Calculated properties

Compound & Space group & Case & Functional & Remark & Result \\
\hline
HfN3VZr & P3m1 & - & r2SCAN+D3(BJ)-ATM & doubtful & cell volume per atom 10.7 Å³ per atom \\
ordered GeS0.25Se0.75 & Pm & ε_[001] = -0.5%, uniaxial & GLLB-SC & doubtful & orientationally averaged effective hole mass (harmonic average) 0.528 m_e \\
STeTi & - & 2D slab & PBEsol & - & unit-cell parameter a 3.413 Å; lattice constant b 6.087 Å; average nearest-neighbor distance 2.516 Å; vertical height h between the lowest and highest atoms 3.770 Å; minimum distance from Ti to its nearest neighbors 2.403 Å; distance from Ti to its farthest first-shell neighbor 2.406 Å \\
Cu2PdSn & F-43m & - & r2SCAN & - & cell volume per atom 14.9 Å³ per atom \\
cubic ReO3 & Pm-3m & +1.5% biaxial strain in the (110) plane, other dimensions held & PBEsol & - & average nearest-neighbor distance 1.901 Å; minimum distance from O to its nearest neighbors 1.898 Å; distance from O to its farthest first-shell neighbor 1.912 Å \\
ordered Ga0.5Al0.5As0.5Sb0.5 & R3m & - & HSE06@PBE & - & calculated E_gap 1.03 eV \\
ordered Ba0.5Ca0.5ZrO3 & P4/mmm & - & PBEsol & doubtful & orientationally averaged effective hole mass (harmonic average) 1.203 m_e \\
O2Si & Pna2_1 & uniaxial [001] strain of +1.6%, laterally clamped & non-SCC DFTB (tight binding) & - & min. optical phonon freq. at Γ (imag. as negative) 90.63 cm-1 \\
ordered W0.5Mo0.5N & P3m1 & P3m1 ordering, 6% unlike pairs & PET-OMat-S (machine-learned potential) & - & elastic stiffness c44 206.4 GPa; largest normal-mode wavenumber at the simulation cell's Brillouin-zone center 616.1 cm-1; relative energy vs. the P3m1 ordering with 12% heteroatomic pairs 3.058 meV/atom \\
ordered AgCd0.5Hg0.5AsS3 & P1 & - & PET-OMat-S (machine-learned potential) & - & ΔEf -0.20 eV atom⁻¹ \\
ordered In0.25Ga0.75Se0.5S0.5 & P3m1 & +3.6% (0001) biaxial strain & PBE+D3(BJ) & - & cell volume per atom 25.5 Å³ per atom \\
O6Pb2SnTi & P4mm & +3.6% (110) biaxial strain & PBEsol & - & cell volume per atom 13.7 Å³ per atom \\